DFT results

- NbZr3N4 [Pm-3m], on the lattice of Ti3NbN4: GAM density of states within about 0.2 eV of the Fermi energy 0.348 states/eV per atom
- Cd3MgTe4 [Pmm2]: HSE06 first-shell Te bond distance (max.) 2.844 Å